According to dielectric-dependent range-separated hybrid r2SCAN, Mo adatom on free-standing monolayer 2H-MoS$_2$ (remark: the same atoms are lower as another defect; such values missed their lab check) has a transition level ε(+/0) measured from the VBM of 1.71 eV, a transition level ε(+/0) measured down from the CBM of 1.04 eV, an ε(+1/0) vs. vacuum of -4.95 eV, a transition level ε(0/−) measured from the VBM of 2.55 eV, a transition level ε(0/−) measured down from the CBM of 0.21 eV and an ε(0/-1) vs. vacuum of -4.11 eV.
According to transition-state theory on HSE06-D3(BJ)//r2SCAN+rVV10, the reaction O-H* + MoCl5 → O-MoCl4* + HCl at a full inhibitor layer of dichlorodimethylsilane (bound by SiMe2Cl2 + H* → SiC2H6Cl* + HCl; 2.8 per nm²), less one molecule per cell, on amorphous SiO2 with 4.1 OH per nm² (1.45 nm² cell, gas at 10 Pa) (remark: not checked against measurements; one patch of a glass that a learned potential made; the slab has a lower form; with estimated vibrations) has an Arrhenius activation energy at 400 °C, relative to the adsorbed state of 0.87 eV, a log k (base 10, k in s⁻¹) for the surface reaction from the adsorbed state at 400 °C of 5.1, a log10 of the reverse rate constant in s⁻¹ at 400 °C of 6.0 and a log10 of the fraction of impinging molecules that react at 400 °C of -6.2.
At the r2SCAN+rVV10 level, a surface Ru atom (bonded to 6 Al and 4 Ru, and to F of the adsorbate; level with the adsorbate-free surface's top heavy atom) beside intact adsorbed MoF6 on clean RuAl(110) (at a coverage of 1.00/nm²) (remark: partly dissociated, with a bond stretched by over 18%; at best metastable, as a reacted form is lower) shows a shortest Ru–Al bond length of 2.56 Å, a largest bond length d(Ru–Al) of 2.63 Å, a minimum Ru–Ru bond length of 2.96 Å, a maximum Ru–Ru bond length of 3.00 Å and a distance from surface Ru to the bonded F atom of the adsorbate of 2.25 Å.
At the DFT-HSE06 level, an O vacancy with added H and F near the interface of amorphous HfO$_2$ on amorphous InGa$_3$Zn$_2$O$_8$ (0.7 angstroms inside the InGa$_3$Zn$_2$O$_8$ (amorphous) from interface 1) (remark: one site in one model; includes a wider rearrangement of the stack; the passivant doesn't stay bonded at the defect; not checked against measurements) shows a binding energy (positive if bound) relative to a free H atom and a free F atom (charge +1 before and after) of 6.67 eV.
At the DFT-r2SCAN level, Zn migration by the interstitial mechanism in bixbyite In2O3 (space group Ia-3) (path: the lowest for long-range travel, charge +2) (remark: not checked against measurements) shows a diffusion barrier at -1.5% volume change under isotropic (hydrostatic) strain of 0.527 eV, a diffusion barrier at +1.5% volume change under isotropic (hydrostatic) strain of 0.348 eV, an E$_m$ at -2% biaxial (001) in-plane strain, most favourable orientation of 0.525 eV, an E$_m$ at +2% biaxial (001) in-plane strain, most favourable orientation of 0.287 eV, a diffusion barrier for the most favourable orientation under uniaxial [110] loading, strain -1% of 0.413 eV and a diffusion barrier for the most favourable orientation under uniaxial [110] loading, strain +1% of 0.375 eV.
At the optB88-vdW//rev-vdW-DF2 level, CH2C(C)CH adsorbed on Ru(10-15) (remark: the same calculation in rev-vdW-DF2 missed its lab check) shows a formation energy referenced to gas-phase CH$_4$ and H$_2$ of 3.45 eV.
According to ωB97X-D3(BJ), gaseous SnCl4(NH3) (name: amminetetrachlorotin) has a Sn partial atomic charge (Hirshfeld) of 0.52 e, a Hirshfeld (stockholder) charge of each Cl atom of -0.21 e and a partial charge carried by the NH₃ ligand in the Hirshfeld scheme of 0.27 e.
At the DFT-r2SCAN level, a Zn atom (bonded to 5 O; 2.40 Å from the defect) at interstitial H (charge -1; as a hydroxyl; nearest metals Zn at 2.4 Å, Zn at 2.4 Å, Zn at 2.6 Å, Zn at 2.7 Å and In at 2.7 Å) in a-InGaZnO (In:Ga:Zn = 1:3:6) (remark: such values missed their lab check; a learned potential made the glass; it may ionize in a larger cell; metals trap two of the electrons, and in HSE06 such forms are almost never as stable as charge +1) shows a C_Q(⁶⁷Zn) of 21.2 MHz and a η (EFG) of 0.59.